{"formula": "Mn2SO4", "sg": "P2/c", "case": "on the lattice of Zn2SO4", "xc": "revPBE", "magnetic moment [μ_B/atom]": 1.42}